- HgF2 (Fm-3m, No. 225): QSGW least direct gap by QSGW 5.84 eV